Calculated properties

Formula & Case & Method & Remark & Thermodynamic threshold (T = 0 K) [eV] \\
\hline
gas-phase ion-pair formation e⁻ + CoCp(C2H4) → Co(C2H4)⁺ + Cp⁻ + e⁻ & - & CCSD(T)//ωB97X-D3(BJ) & not checked against measurements; spin-contaminated & 8.71 \\
gas-phase dissociative ionization e⁻ + Nb(O)HEt2 → Nb(O)Et2 + H⁺ + 2 e⁻ & - & PBE0-D3(BJ)//ωB97X-D3(BJ) & not checked against measurements & 16.55 \\
the gas-phase ion-pair formation e⁻ + MnCp(CO)2(PF3) → MnCp(CO)2⁺ + PF3⁻ + e⁻ & - & r2SCAN-D4//ωB97X-D3(BJ) & not checked against measurements; the double hybrid and the other functionals disagree; a ground state's spin is unsure & 9.57 \\
gas-phase dissociative ionization e⁻ + MgCl(NHtBu) → MgCl + NHtBu⁺ (rearranged) + 2 e⁻ & - & CCSD(T)//ωB97X-D3(BJ) & not checked against measurements & 8.43 \\
gas-phase dissociative electron attachment e⁻ + V(O)Et3 → VEt3⁻ (rearranged) + O & - & B2GP-PLYP-D3(BJ)//ωB97X-D3(BJ) & not checked against measurements & 6.52 \\
gas-phase dissociative ionization e⁻ + Si(NMe2) → Si + NMe2⁺ (rearranged) + 2 e⁻ & - & ωB97M-V//ωB97X-D3(BJ) & not checked against measurements & 9.69 \\
the gas-phase ion-pair formation e⁻ + Sc(NMe2)2(OH) → Sc(NMe2)2⁺ + OH⁻ + e⁻ & - & B2GP-PLYP-D3(BJ)//ωB97X-D3(BJ) & not checked against measurements & 9.15 \\
gas-phase dissociative ionization e⁻ + Hf(NMe2)2(OH)2 → Hf(NMe2)(OH)2 + NMe2⁺ (rearranged) + 2 e⁻ & - & r2SCAN-D4//ωB97X-D3(BJ) & not checked against measurements & 9.68 \\
gas-phase ion-pair formation e⁻ + IrCp(CO)(thf) → IrCp(CO)⁻ + THF⁺ + e⁻ & thf: tetrahydrofuran & PBE0-D3(BJ)//ωB97X-D3(BJ) & not checked against measurements & 8.58 \\
gas-phase dissociative ionization e⁻ + Pd(MeCp)(allyl) → Pd(MeCp) + allyl⁺ + 2 e⁻ & - & B2GP-PLYP-D3(BJ)//ωB97X-D3(BJ) & not checked against measurements & 11.36 \\
gas-phase ion-pair formation e⁻ + SeMePh → SePh⁻ + CH3⁺ + e⁻ & - & CCSD(T)//ωB97X-D3(BJ) & not checked against measurements & 10.07 \\
the gas-phase dissociative ionization e⁻ + W(CO)4(PMe3) → W(CO)4⁺ + PMe3 + 2 e⁻ & - & PBE0-D3(BJ)//ωB97X-D3(BJ) & not checked against measurements & 10.52 \\
the gas-phase dissociative ionization e⁻ + Pt(CO)2(CNMe) → Pt(CO)2 + CNMe⁺ + 2 e⁻ & CNMe: methyl isocyanide & CCSD(T)//ωB97X-D3(BJ) & not checked against measurements & 12.32 \\
gas-phase ion-pair formation e⁻ + Ti(NH2)3(NMe2) → Ti(NH2)3⁻ + NMe2⁺ (rearranged) + e⁻ & - & r2SCAN-D4//ωB97X-D3(BJ) & not checked against measurements; a ground state's spin is unsure & 9.32 \\
gas-phase ion-pair formation e⁻ + Nb(NMe2)2 → Nb(NMe2)⁻ + NMe2⁺ (rearranged) + e⁻ & - & B2GP-PLYP-D3(BJ)//ωB97X-D3(BJ) & not checked against measurements; spin-contaminated & 8.96 \\
gas-phase dissociative electron attachment e⁻ + TeH(NEt2) → Te(NEt2)⁻ + H & - & B2GP-PLYP-D3(BJ)//ωB97X-D3(BJ) & not checked against measurements & 0.79 \\
the gas-phase dissociative electron attachment e⁻ + In(OH)(Me-amd)2 → In(Me-amd)2⁻ + OH & Me-amd: N,N'-dimethylacetamidinato & ωB97M-V//ωB97X-D3(BJ) & not checked against measurements & 2.53 \\
gas-phase ion-pair formation e⁻ + Nb(O)HEt2 → Nb(O)Et2⁺ + H⁻ + e⁻ & - & B2GP-PLYP-D3(BJ)//ωB97X-D3(BJ) & not checked against measurements & 8.83 \\
gas-phase ion-pair formation e⁻ + SePhCl → SePh⁺ + Cl⁻ + e⁻ & - & B2GP-PLYP-D3(BJ)//ωB97X-D3(BJ) & not checked against measurements & 7.16 \\
gas-phase dissociative ionization e⁻ + TeH(NEt2) → TeH⁺ + NEt2 + 2 e⁻ & - & PBE0-D3(BJ)//ωB97X-D3(BJ) & not checked against measurements & 10.62 \\
gas-phase dissociative ionization e⁻ + BMe2(Me-amd) → BMe(Me-amd)⁺ + CH3 + 2 e⁻ & Me-amd: N,N'-dimethylacetamidinato & r2SCAN-D4//ωB97X-D3(BJ) & not checked against measurements & 8.34 \\
gas-phase ion-pair formation e⁻ + TeMePh → TePh⁻ + CH3⁺ + e⁻ & - & ωB97M-V//ωB97X-D3(BJ) & not checked against measurements & 9.83 \\
gas-phase dissociative electron attachment e⁻ + SnCl2(OMe2) → SnCl(OMe2)⁻ (as loosely held pieces) + Cl & - & CCSD(T)//ωB97X-D3(BJ) & not checked against measurements & 3.07 \\
gas-phase dissociative electron attachment e⁻ + Ni(allyl)(hfac) → Ni(hfac)⁻ + allyl & hfac: hexafluoroacetylacetonato & PBE0-D3(BJ)//ωB97X-D3(BJ) & not checked against measurements; the double hybrid and the other functionals disagree; a ground state's spin is unsure & 0.89 \\
the gas-phase dissociative ionization e⁻ + Co(acac)(C2H4) → Co(C2H4)⁺ + acac + 2 e⁻ & acac: acetylacetonato & ωB97M-V//ωB97X-D3(BJ) & not checked against measurements & 10.67 \\
gas-phase dissociative electron attachment e⁻ + CrO2(NMe2)2 → CrO2(NMe2)⁻ + NMe2 & - & PBE0-D3(BJ)//ωB97X-D3(BJ) & not checked against measurements; the double hybrid and the other functionals disagree & 0.22 \\
gas-phase negative ion formation via e⁻ + VCl$_3$(NCO) → VCl$_2$(NCO)⁻ + Cl & - & CCSD(T)//ωB97X-D3(BJ) & not checked against measurements; some of this molecule's thresholds have a large triples correction & 0.29 \\
gas-phase dissociative ionization e⁻ + BMe2(hfac) → BMe(hfac)⁺ + CH3 + 2 e⁻ & hfac: hexafluoroacetylacetonato & B2GP-PLYP-D3(BJ)//ωB97X-D3(BJ) & not checked against measurements & 9.20 \\
ion-pair process e⁻ + Ru(CO)$_3$(OH$_2$) → [Ru(CO)$_3$]⁻ + [H$_2$O]⁺ + e⁻ (gas phase) & - & CCSD(T)//ωB97X-D3(BJ) & not checked against measurements; some of this molecule's thresholds have a large triples correction & 11.75 \\
gas-phase dissociative electron attachment e⁻ + Co(NH2)(cod) → Co(NH2)⁻ + cod & cod: 1,5-cyclooctadiene & r2SCAN-D4//ωB97X-D3(BJ) & not checked against measurements & 1.48 \\
gas-phase dissociative attachment (e + V(NCO)$_4$ → NCO⁻ + V(NCO)$_3$) & - & B2GP-PLYP-D3(BJ)//ωB97X-D3(BJ) & not checked against measurements; a structure keeps a stray imaginary mode & -0.02 \\
the gas-phase ion-pair formation e⁻ + SbCl2(NEt2) → SbCl2⁻ + NEt2⁺ (rearranged) + e⁻ & - & ωB97M-V//ωB97X-D3(BJ) & not checked against measurements; a ground state's spin is unsure & 5.56 \\